AgAuK2O4 [Amm2]
functional: r²SCAN+SOC
valence-band spin splitting Δ_v: 8 meV
spin-splitting coefficient α_VB: 0.15 eV Å
spin-orbit-induced spin splitting in the conduction band: 0.00 meV

ordered SrSn0.5Ge0.5Te2 [P2/m]
functional: r²SCAN+SOC
valence-band spin splitting Δ_v: 0.00 meV
spin-splitting coefficient α_VB: 0.00 eV Å
spin-orbit-induced spin splitting in the conduction band: 0.00 meV
spin-splitting strength α in the conduction band: 0.00 eV Å

Li2O2 [Cmce]
functional: r²SCAN+SOC
valence-band spin splitting Δ_v: 0.00 meV
spin-splitting coefficient α_VB: 0.00 eV Å
spin-orbit-induced spin splitting in the conduction band: 0.00 meV
spin-splitting strength α in the conduction band: 0.00 eV Å

C14H15O22S4Sc3 [P-1]
functional: r²SCAN+SOC
valence-band spin splitting Δ_v: 0.00 meV
spin-splitting coefficient α_VB: 0.00 eV Å
spin-orbit-induced spin splitting in the conduction band: 0.00 meV
spin-splitting strength α in the conduction band: 0.00 eV Å

La3NOS2 [C2/m]
functional: r²SCAN+SOC
valence-band spin splitting Δ_v: 0.00 meV
spin-splitting coefficient α_VB: 0.00 eV Å
spin-orbit-induced spin splitting in the conduction band: 0.00 meV
spin-splitting strength α in the conduction band: 0.00 eV Å

RbRhS2 [R-3m]
functional: r²SCAN+SOC
valence-band spin splitting Δ_v: 0.00 meV
spin-splitting coefficient α_VB: 0.00 eV Å
spin-orbit-induced spin splitting in the conduction band: 0.00 meV
spin-splitting strength α in the conduction band: 0.00 eV Å

Rh2Sb2TaY [Pmn21]
functional: r²SCAN+SOC
valence-band spin splitting Δ_v: 13 meV
spin-splitting coefficient α_VB: 0.13 eV Å
spin-orbit-induced spin splitting in the conduction band: 69 meV
spin-splitting strength α in the conduction band: 0.59 eV Å

K2ZnSnF6 [R-3]
functional: r²SCAN+SOC
valence-band spin splitting Δ_v: 0.00 meV
spin-splitting coefficient α_VB: 0.00 eV Å
spin-orbit-induced spin splitting in the conduction band: 0.00 meV
spin-splitting strength α in the conduction band: 0.00 eV Å

C24H42As2Br2Pd [P-1]
functional: r²SCAN+SOC
valence-band spin splitting Δ_v: 0.00 meV
spin-splitting coefficient α_VB: 0.00 eV Å
spin-orbit-induced spin splitting in the conduction band: 0.00 meV
spin-splitting strength α in the conduction band: 0.00 eV Å

Ca2N2O11Ti6 [Cm]
functional: r²SCAN+SOC
valence-band spin splitting Δ_v: 5 meV
spin-orbit-induced spin splitting in the conduction band: 0.00 meV

Br8Ca3In2 [C2/m]
functional: r²SCAN+SOC
valence-band spin splitting Δ_v: 0.00 meV
spin-splitting coefficient α_VB: 0.00 eV Å
spin-orbit-induced spin splitting in the conduction band: 0.00 meV
spin-splitting strength α in the conduction band: 0.00 eV Å

Ag6BaO4 [Pnna]
functional: r²SCAN+SOC
valence-band spin splitting Δ_v: 0.00 meV
spin-splitting coefficient α_VB: 0.00 eV Å
spin-orbit-induced spin splitting in the conduction band: 0.00 meV
spin-splitting strength α in the conduction band: 0.00 eV Å